Calculated properties

Au<sub>2</sub>WS<sub>4</sub> (P-42m, no. 111) was studied in rev-vdW-DF2, where its V/N equals 25 Å^3/atom. Within SCAN, BaSrHfZrO6 (P2/m) (at 6 GPa) is found to have a CBM effective mass of 0.51 m0. Within PET-MAD-S 1.6 (machine-learned potential), Sc (R-3m, no. 166) (+2% biaxial strain in the (0001) plane) is found to have an elastic strain energy of 6.611 meV/atom and a mean in-plane stress σ<sub>∥</sub> (positive = tensile) of 1.997 GPa. Within PBE, In<sub>2</sub>AlP<sub>3</sub> (I-4m2, no. 119) is found to have a transverse sound velocity v<sub>t</sub> of the polycrystalline aggregate of 3.001 km s⁻¹ and an elastic Debye temperature θ<sub>D</sub> of 343.0 K. Within AM05, TiMoRu<sub>2</sub> (P4/mmm, no. 123) is found to have a formation energy from the elements of -0.3 eV atom⁻¹. K<sub>3</sub>RbNa<sub>4</sub>Te<sub>4</sub> (P-43m, no. 215) was studied in PBEsol, where its formation energy from the elements equals -0.9 eV atom⁻¹. Within r2SCAN, cubic Laves phase HfZn<sub>2</sub> (remark: doubtful: the average over energy may be far from the value at the Fermi level itself, and can even change the other way) is found to have a density of states within about 0.2 eV of the Fermi energy of 1.089 states/eV per atom. Cs5Cl3Br2 (Cmmm) (+2% uniaxial strain along [010], other dimensions held) was studied in vdW-DF-cx, where its elastic strain energy equals 1.457 meV/atom and its uniaxial stress (+ tensile, − compressive) equals 0.636 GPa. LiPtGa2 (Fm-3m) was studied in PBEsol, where its density of states within about 0.2 eV of the Fermi energy equals 0.224 states/eV per atom, its Fermi-surface average of v<sub>F</sub> equals 10.81 10⁵ m/s, its Drude ħω_p (rms average over x, y and z) equals 7.141 eV and its direction-averaged resistivity scaling figure of merit (ρ<sub>0λ</sub>) equals 11.09 10⁻¹⁶ Ω m². Within LDA, Zn2SSe (R3m) is found to have a calculated E<sub>gap</sub> of 1.1 eV. ScIn<sub>3</sub>O<sub>6</sub> (P-3m1, no. 164) was studied in SevenNet-0+D3(BJ) (machine-learned potential), where its Voigt–Reuss–Hill shear modulus equals 47.54 GPa, its Hill Young's modulus E<sub>H</sub> equals 129.4 GPa, its single-crystal elastic constant C11 equals 236.8 GPa, its single-crystal elastic constant C12 equals 166.4 GPa, its single-crystal elastic constant C13 equals 101.5 GPa and its single-crystal elastic constant C33 equals 208.0 GPa. Cu2ZnTiS4 (Pmn2_1) was studied in PBE, where its calculated min. direct gap equals 0.936 eV.